DFT results

## Sn3RuY3Ge2 in P-62m, -1.5% uniaxial strain along [1-100]
DFT (r2SCAN) results
cell parameter a: 7.428 angstrom
c-axis length: 4.184 angstrom
mass density: 7.050 g/cm3
mean nearest-neighbour distance: 2.879 angstrom
minimum distance from Y to its nearest neighbors: 2.977 angstrom
maximum first-shell Y–neighbour separation r_max: 3.534 angstrom

## NiPt in Pmmn, +2% uniaxial strain along [001]
EAM (force field) results
strain-induced change in total energy: 1.563 meV atom⁻¹
axial stress under uniaxial loading (tensile positive): 1.944 GPa

## alpha-cesium perrhenate, at 4 GPa
DFT (PBEsol) results
cell parameter a: 5.556 angstrom
c-axis length: 14.23 angstrom
mass density: 5.795 g/cm3
minimum distance from Cs to its nearest neighbors: 2.912 angstrom
maximum first-shell Cs–neighbour separation r_max: 2.912 angstrom
dilatation ΔV/V: -13.52 %
lab value: CsReO4 (orthorhombic H0_4, Pnma) at ambient pressure: density 4.99 g/cm³

## Ca2USb2O10 in C2/m
DFT (PBEsol) results
lowest zone-center optical phonon frequency (negative if imaginary): -141.3 cm^-1
average high-frequency dielectric constant: 4.039
static refractive index n(0) averaged over directions: 2.010

## In3Fe3Mn2 in Pmmm
DFT (PBEsol) results
remark: doubtful: it relaxed to a cell whose proportions differ from the given one's by over 8%
total magnetic moment per atom: 1.48 μB/atom

## Ta4Ti4TeSe3 in I4mm, on the lattice of Hf4Ta4TeSe3
r²SCAN+D3(BJ) results
remark: doubtful
bulk modulus K: 38 GPa

## HgMg4S2Te3 in Cm
hybrid DFT (HSE06) results
mass density: 4.225 g/cm3
mean nearest-neighbour distance: 2.570 angstrom
cell parameter a: 22.68 angstrom
b lattice parameter: 4.375 angstrom
c-axis length: 6.125 angstrom
β (conventional cell): 105.6 °

## Y2Cu4As5 in I4/mmm, -0.8% uniaxial strain along [110]
HISS results
electronic DOS in a window of about ±0.4 eV centered on the Fermi energy: 0.232 states/eV per atom

## WNb2Hf2C5 in R3m, +1.6% biaxial strain in the (0001) plane
HSE12s results
calculated bandgap: 0.00 eV

## Co2BaSi in P63/mmc, -1.2% biaxial strain in the (0001) plane
DFT (r2SCAN) results
remark: doubtful
mean atomic volume: 20.4 Å^3/atom

## Al3GaSe6 in Cm, +1.5% biaxial strain in the (001) plane
DFT (r2SCAN) results
conduction-band effective mass: 0.44 m₀

## ruthenium(VIII) oxide (RuO4) in C2/c, -1% biaxial strain in the (001) plane
rev-vdW-DF2 results
strain-induced change in total energy: 0.507 meV atom⁻¹
mean biaxial stress (tension positive): -0.317 GPa

## Zn6BeSe7 in R3m
DFT (PBEsol) results
mean atomic volume: 21.6 Å^3/atom

## B2 PtTi in Pm-3m, at 16 GPa
WC results
electronic DOS in a window of about ±0.2 eV centered on the Fermi energy: 1.332 states/eV per atom
mean Fermi speed: 4.165 10⁵ m/s

## alpha-quartz silicon dioxide in P3221
DFT (PBEsol) results
median energy of optical transitions: 12.79 eV

## Al2CuPt2CoTi2 in P-4m2, +3% shear strain between [001] and [100]
DFT (PBEsol) results
remark: not the ground state
mean nearest-neighbour distance: 2.575 angstrom
minimum distance from Pt to its nearest neighbors: 2.586 angstrom
maximum first-shell Pt–neighbour separation r_max: 2.666 angstrom

## TbTeF in P4/nmm
DFT (PBEsol) results
total magnetic moment per atom: 1.98 μB/atom

## GaInCo2Ir2Hf2 in P-4m2, +2% biaxial strain in the (001) plane
optB88-vdW results
calculated bandgap: 0.00 eV

## Al2Ga2Te5Se in P1
DFT (r2SCAN) results
formation enthalpy: -0.53 eV per atom

## Ga3Al3S6TeSe2 in Cm, +3% biaxial strain in the (001) plane, other dimensions held
r²SCAN+rVV10 results
conduction-band effective mass: 0.29 m₀

## MnPd3Ag4 in Immm, spins ferromagnetic
DFT (r2SCAN) results
formation enthalpy: -0.18 eV per atom

## FeHf2Si in Pmmn
r²SCAN+rVV10 results
total magnetic moment per atom: 0.32 μB/atom

## SrAsH in R3m, -1.5% biaxial strain in the (0001) plane
hybrid DFT (HSE06) results
cell parameter a: 4.698 angstrom
c-axis length: 10.33 angstrom
mass density: 4.126 g/cm3
mean nearest-neighbour distance: 1.936 angstrom
minimum distance from As to its nearest neighbors: 1.544 angstrom
maximum first-shell As–neighbour separation r_max: 1.544 angstrom

## Ag3Rh2Sc3 in P-62m
DFT (LDA) results
electronic DOS in a window of about ±0.2 eV centered on the Fermi energy: 0.550 states/eV per atom

## SnAgSb in P3m1
DFT (PBEsol) results
mean atomic volume: 24.1 Å^3/atom

## Pd6OsZn in P4/mmm
optPBE-vdW results
electronic DOS in a window of about ±0.2 eV centered on the Fermi energy: 1.047 states/eV per atom

## CoIrZr2 in R-3m, +2.25% shear strain between [110] and [001]
PBEsol+DMFT results
largest paramagnetic-state d-shell local moment at long times: 0.711 μ_B
maximum short-time (τ = 0) d-shell moment: 1.524 μ_B
quasiparticle mass renormalisation: 1.695

## arsenic tritelluride (As2Te3) in R-3c
DFT (r2SCAN) results
mass density: 5.806 g/cm3
mean nearest-neighbour distance: 2.837 angstrom
cell parameter a: 7.228 angstrom
c-axis length: 20.20 angstrom
⟨d⟩ from the As site to its 6 NNs: 2.908 angstrom
lab value: As2Te3 (monoclinic, C2/m): density 6 g/cm³ (single crystal, 293 K)

## AgWZr2 in P4/mmm
N12 results
formation enthalpy: 0.02 eV per atom

## Al3CuCo3 in R3m, +3% uniaxial strain along [0001], other dimensions held
DFT (PBEsol) results
remark: doubtful
mean nearest-neighbour distance: 2.491 angstrom
minimum distance from Co to its nearest neighbors: 2.419 angstrom
maximum first-shell Co–neighbour separation r_max: 2.654 angstrom

## GaAu5P in P4/mmm
hybrid DFT (HSE06) results
lowest zone-center optical phonon frequency (negative if imaginary): 28.79 cm^-1

## Si4AsN3O2 in P1, P1 order with 42% unlike pairs
GW (G0W0@HSE06) results
calculated bandgap: 5.32 eV